Crystal; Symmetry; System; Theory; Result
alpha-VIr; -; -; MS1; calculated VBM–CBM gap 0.00 eV
SnGeS2; P21/c; 2 + 2 superlattice; r2SCAN+rVV10; "ρ_calc 4.644 g cm⁻³; mean nearest-neighbour distance 2.477 angstrom; lattice parameter a 7.548 angstrom; b-axis lattice constant 4.452 angstrom; c 10.88 angstrom; lattice angle β of the conventional cell 90.92 degrees"